Formula; Case; Method; Shortest adsorbate–surface C–Pt distance [angstrom]
hexafluorobutadiene adsorbed on bare Pt(111); coverage 0.94 per nm², intact; rev-vdW-DF2; 2.04